formula  symmetry  functional  ρ$_{calc}$ [g/cc]  average nearest-neighbour interatomic distance [Å]  cell length a [Å]  unit-cell parameter b [Å]  unit-cell parameter c [Å]  mean bond length at the Sr site for 12-fold coordination [Å]
SrLa$_3$Si$_8$  No. 21  DFT-LDA  4.835  2.581  6.056  13.65  6.056  3.204